## CaF4Sr [P4/mmm, tetragonal], (001) plane strained biaxially by -2%
r2SCAN results
hole effective mass m_h* harmonically averaged over directions: 2.258 m_e
ΔE vs. the undeformed cell: 6.084 meV per atom
⟨σ_∥⟩ (tension positive): -3.373 GPa

## CsLiNaSb [P2_1/m, monoclinic]
PBEsol results
hole effective mass m_h* harmonically averaged over directions: 1.577 m_e
Voigt–Reuss–Hill shear modulus: 6.13 GPa
E_VRH: 15.76 GPa
Poisson's ratio (Voigt–Reuss–Hill average): 0.286
polycrystalline longitudinal sound velocity: 2.535 km/s

## C17H22O5S [P1, triclinic], at 6 gigapascals
LDA results
hole effective mass m_h* harmonically averaged over directions: 2.698 m_e

## BrCl2Cs3 [P-6m2, hexagonal], [0001] axis strained by +1.6%, remaining dimensions unchanged
LDA results
remark: doubtful
hole effective mass m_h* harmonically averaged over directions: 3.370 m_e